Simulation summary

| Compound | Case | Method | Remark | Result |
|---|---|---|---|---|
| clean Mo(110) surface | reaction [C4H10O3P]* + Mo(CO)6 → [C4H10O3P]Mo(CO)5* + CO at a full inhibitor layer of butylphosphonic acid (bound by BuPO3H2 → PC4H10O3* + ½ H2; 5.9 per nm²), less one molecule per cell,, 1.54 nm² cell, gas at 10 Pa | transition-state theory on rev-vdW-DF2//r2SCAN+rVV10 | not checked against measurements; from a constrained structure, not a true saddle; the reference layer relaxed to a lower form; with estimated vibrations | Arrhenius activation energy at 250 °C, relative to the adsorbed state 5.88 eV; lg(k/s⁻¹) for the reaction starting from the adsorbed state, 250 °C -47.7; base-10 logarithm of the reactive sticking coefficient, 250 °C -61.9 |
| amorphous In-Ga-Zn oxide (In:Ga:Zn = 2:1:2) | In atom (neighbours O at 2.09, 2.12, 2.13, 2.21, 2.23 and 2.46 Å; nearest metal Zn at 2.88 Å; 5.36 Å from the defect) at an O vacancy holding one H (charge 0; as H on metal; the missing O was bonded to 2 In and 1 Ga; nearest metals Ga at 1.6 Å, In at 1.8 Å, In at 3.2 Å, Ga at 3.2 Å and Zn at 3.5 Å) | HSE06 on r2SCAN geometries | a learned potential made the glass; this form is never the stable one in HSE06 | s-like net spin within the atom's PAW radius 0.002 electrons; p contribution to the atom's net spin in its projector augmented-wave (PAW) sphere 0.001 electrons; nd↑ − nd↓ in the atom's PAW sphere 0.001 electrons |
| a Si dangling bond (backed by two Ge and one O) with added Cl near the interface of HfO2/SiO2 on Si0.75Ge0.25(001) strained to Si | 0.4 Å into the Si0.75Ge0.25 from interface 4, the lower (001) face of Si0.75Ge0.25 against SiO2 | HSE06 | one site in one model | net spin magnetic moment in charge state 0 0.00 Bohr magnetons; nearest-neighbour distance of the Cl atom (Cl–Si), q = 0 2.058 Å; Q(Cl) from IAO analysis, charge state 0 -0.28 e |
| In solute at the Σ9(221)[1-10] STGB in fcc Cu | one solute atom per 0.77 nm² | RPBE | only its sign in r2SCAN was checked against measurements | ΔW_sep per solute atom (Rice-Wang), solute at the most stable site of either fracture surface, negative for embrittlement -0.78 eV |
| dissociative electron ionisation of an isolated CFBrI2 molecule giving neutral CFI2, Br⁺ and 2 outgoing electrons | - | ωB97M-V//ωB97X-D3(BJ) | - | thermochemical threshold Eth(0 K) 14.14 eV |
| OH on clean In0.5Ga0.5As(110) | coverage 0.69 per nm², intact | r2SCAN+rVV10 | this method missed its lab check; the alloy is an ordered stand-in | Ead (negative values indicate attraction to the surface) -2.61 eV |
| the transition state for diffusion of N into the Ru(0001) surface | the most weakly bound atom of an adsorbed layer of 10.5 N atoms/nm² (6 per cell), with the others left on the surface, between its most stable site up to 2.15 Å deep and that 2.15 to 4.3 Å deep | rev-vdW-DF2 | - | frequency ν of the softer of the two N vibrations perpendicular to the diffusion path, host held fixed 699 cm-1; higher frequency of the two N modes orthogonal to the reaction coordinate in a rigid host 777 cm-1 |
| gas-phase reaction e + ReS → Re⁺ + S + 2e | - | PBE0-D3(BJ)//ωB97X-D3(BJ) | not checked against measurements; a ground state's spin is unsure | thermochemical threshold Eth(0 K) 11.62 eV |